First-principles data

crystal & symmetry & system & theory & remark & calculated E$_g$ (direct) [eV] & expt. \\
\hline
8H-SiC & P63mc & - & HSE06@PBE & - & 3.891 & SiC (cubic, F-43m): smallest direct gap = 6.0 eV (300 K) \\
gallium scandium nitride (Ga$_5$ScN$_6$) & P3m1 & - & r²SCAN0 & - & 4.024 & - \\
lithium magnesium chloride (Li$_6$MgCl$_8$) & Fm$\bar{3}$m & - & HSEsol & - & 7.688 & - \\
tetragonal Ruddlesden-Popper Sr3Hf2O7 & I4/mmm & - & LAK & - & 4.701 & - \\
lithium yttrium sulfide (LiYS$_2$) & R$\bar{3}$m & - & DFT-LDA & - & 2.714 & - \\
cubic lanthanum aluminium oxide & Pm$\bar{3}$m & - & HSE06@PBE & - & 5.350 & LaAlO3 (perovskite, R-3c): band gap = 5.6 eV \\
gold gallium chloride (AuGaCl$_4$) & C2/m & - & HSE06 hybrid DFT & - & 2.708 & - \\
Sb2Se2Te & - & sheet, -1.5% biaxial strain in its plane & DFT-LDA & - & 0.976 & - \\
barium calcium titanium oxide (BaCaTi$_2$O$_6$) & P4/mmm & - & HSE06 hybrid DFT & - & 3.475 & - \\
chalcopyrite CuInS2 & I-42d & - & r2SCAN meta-GGA & - & 0.240 & band gap = 1.55 eV (chalcopyrite) \\
Sc$_2$LaS$_4$I & P4/mmm & uniaxial strain ∥ [100]: -1% & HSE03 & - & 1.327 & - \\
wurtzite CuCl & P63mc & - & DFT (PBEsol) & - & 0.587 & CuCl (F-43m): band gap = 3.3 eV (approximate) \\
alpha-anhydrous magnesium chloride & R$\bar{3}$m & +2% biaxial strain parallel to (0001) & GW (G₀W₀@PBE) & - & 7.846 & unstrained MgCl2 (R-3m): band gap = 9.2 eV \\
tantalum niobium oxide (TaNbO$_5$) & P2$_1$/m & - & HSE03 & - & 3.909 & - \\
chalcopyrite ZnGeAs2 & I-42d & - & AM05 & doubtful: the gap is so narrow that the bands may be crossed or inverted & 0.124 & band gap = 1.16 eV (thermal gap, extrapolated to 0 K, conductivity) \\
AlIn$_3$P$_2$As$_2$ & Pmm2 & +3% biaxial strain parallel to (001) & GW (G₀W₀@PBE) & - & 0.700 & - \\